{"formula": "orthorhombic Co7Ni3", "sg": "Amm2", "case": "O interstitial defect", "xc": "DFT-r2SCAN", "binding energy of one added O atom [eV]": 0.38, "volume that one added O atom takes up [Å³]": 9.4, "change of the cell's net moment with one O atom added [μB]": 0.86}
{"formula": "tetragonal pentatantalum trisilicide", "case": "O interstitial defect", "xc": "DFT-r2SCAN", "binding energy of one added O atom [eV]": 2.25, "volume that one added O atom takes up [Å³]": 7.1, "change of the cell's net moment with one O atom added [μB]": 0.00}
{"formula": "monoclinic Y2Ir2Si", "sg": "C2/c", "case": "O interstitial defect", "xc": "DFT-r2SCAN", "binding energy of one added O atom [eV]": 4.35, "volume that one added O atom takes up [Å³]": 4.8, "change of the cell's net moment with one O atom added [μB]": 0.00}
{"formula": "tetragonal MnNi15Zn4", "sg": "P4/mmm", "case": "O interstitial defect", "xc": "DFT-r2SCAN", "binding energy of one added O atom [eV]": 0.60, "volume that one added O atom takes up [Å³]": 9.3, "change of the cell's net moment with one O atom added [μB]": -0.70}
{"formula": "L12 scandium trialuminide", "sg": "Pm-3m", "case": "O interstitial defect", "xc": "DFT-r2SCAN", "binding energy of one added O atom [eV]": 3.10, "volume that one added O atom takes up [Å³]": 11.9, "change of the cell's net moment with one O atom added [μB]": 0.00}
{"formula": "tetragonal AgIn3P2Te2", "sg": "P-4m2", "case": "O interstitial defect", "xc": "r²SCAN+rVV10", "binding energy of one added O atom [eV]": 1.71, "volume that one added O atom takes up [Å³]": 12.6, "change of the cell's net moment with one O atom added [μB]": 0.00}
{"formula": "tetragonal Ca2PdIn8", "sg": "P4/mmm", "case": "O interstitial defect", "xc": "DFT-r2SCAN", "binding energy of one added O atom [eV]": 2.83, "volume that one added O atom takes up [Å³]": 8.7, "change of the cell's net moment with one O atom added [μB]": 0.00}
{"formula": "rhombohedral Pt5Cu3", "sg": "R-3m", "case": "O interstitial defect", "xc": "DFT-r2SCAN", "binding energy of one added O atom [eV]": -0.57, "volume that one added O atom takes up [Å³]": 8.5, "change of the cell's net moment with one O atom added [μB]": 0.00}
{"formula": "monoclinic ordered Hf0.5Zr2.5N2", "sg": "C2/m", "case": "O interstitial defect", "xc": "DFT-r2SCAN", "binding energy of one added O atom [eV]": 5.42, "volume that one added O atom takes up [Å³]": -2.0, "change of the cell's net moment with one O atom added [μB]": 0.00}
{"formula": "orthorhombic ScSi3", "sg": "Cmcm", "case": "O interstitial defect", "xc": "DFT-r2SCAN", "binding energy of one added O atom [eV]": 2.45, "volume that one added O atom takes up [Å³]": 14.1, "change of the cell's net moment with one O atom added [μB]": 0.00}
{"formula": "tetragonal In2Se2S", "sg": "I41md", "case": "O interstitial defect", "xc": "DFT-r2SCAN", "binding energy of one added O atom [eV]": 0.58, "volume that one added O atom takes up [Å³]": -16.1, "change of the cell's net moment with one O atom added [μB]": 0.00}
{"formula": "monoclinic Ta5Rh", "sg": "C2/m", "case": "O interstitial defect", "xc": "DFT-r2SCAN", "binding energy of one added O atom [eV]": 3.04, "volume that one added O atom takes up [Å³]": 7.6, "change of the cell's net moment with one O atom added [μB]": 0.00}
{"formula": "tetragonal BaMg6Ge2", "sg": "P4/mmm", "case": "O interstitial defect", "xc": "DFT-r2SCAN", "binding energy of one added O atom [eV]": 4.69, "volume that one added O atom takes up [Å³]": -0.2, "change of the cell's net moment with one O atom added [μB]": 0.00}
{"formula": "hexagonal TaRu7", "sg": "P-6m2", "case": "O interstitial defect", "xc": "BEEF-vdW", "binding energy of one added O atom [eV]": -0.04, "volume that one added O atom takes up [Å³]": 11.4, "change of the cell's net moment with one O atom added [μB]": 0.00}
{"formula": "tetragonal ScZr3Sb2", "sg": "I4mm", "case": "O interstitial defect", "xc": "DFT-r2SCAN", "binding energy of one added O atom [eV]": 4.99, "volume that one added O atom takes up [Å³]": 6.5, "change of the cell's net moment with one O atom added [μB]": 0.00}
{"formula": "orthorhombic Ti3WMo2B4", "sg": "Amm2", "case": "O interstitial defect", "xc": "DFT-r2SCAN", "binding energy of one added O atom [eV]": 1.81, "volume that one added O atom takes up [Å³]": 6.6, "change of the cell's net moment with one O atom added [μB]": 0.00}
{"formula": "Zr3NiGe3", "sg": "C2/m", "case": "interstitial O", "xc": "DFT-r2SCAN", "binding energy of one added O atom [eV]": 3.49, "volume that one added O atom takes up [Å³]": 6.1, "change of the cell's net moment with one O atom added [μB]": 0.00}
{"formula": "BaCu8P4", "sg": "I4/m", "case": "interstitial O", "xc": "DFT-r2SCAN", "binding energy of one added O atom [eV]": 1.87, "volume that one added O atom takes up [Å³]": 11.0, "change of the cell's net moment with one O atom added [μB]": 0.00}
{"formula": "Ni2N", "sg": "P4/mmm", "case": "interstitial O", "xc": "DFT-r2SCAN", "binding energy of one added O atom [eV]": 0.17, "volume that one added O atom takes up [Å³]": 4.3, "change of the cell's net moment with one O atom added [μB]": 0.00}
{"formula": "tetragonal Cu3AsTe4", "sg": "I-42m", "case": "O interstitial defect", "xc": "r²SCAN+rVV10", "remark": "with the framework broken", "binding energy of one added O atom [eV]": 0.72}
{"formula": "rhombohedral HfTaC2", "sg": "R-3m", "case": "O interstitial defect", "xc": "DFT-r2SCAN", "binding energy of one added O atom [eV]": -0.99, "volume that one added O atom takes up [Å³]": 10.4, "change of the cell's net moment with one O atom added [μB]": 0.00}
{"formula": "cubic Ti3Ga2N", "sg": "P4132", "case": "O interstitial defect", "xc": "DFT-r2SCAN", "binding energy of one added O atom [eV]": 2.33, "volume that one added O atom takes up [Å³]": 10.1, "change of the cell's net moment with one O atom added [μB]": 0.00}
{"formula": "monoclinic Na2SrMnV2O8", "sg": "P21/c", "case": "O interstitial", "xc": "r²SCAN+U", "binding energy of one added O atom [eV]": -0.81, "volume that one added O atom takes up [Å³]": 7.0, "change of the cell's net moment with one O atom added [μB]": 0.00, "size of the change of volume on adding one O atom [Å³]": 6.98}
{"formula": "monoclinic bismuth nickel manganese oxide", "sg": "C2/c", "case": "O interstitial", "xc": "r²SCAN+U", "binding energy of one added O atom [eV]": -1.13, "volume that one added O atom takes up [Å³]": 11.5, "change of the cell's net moment with one O atom added [μB]": 0.00, "size of the change of volume on adding one O atom [Å³]": 11.51}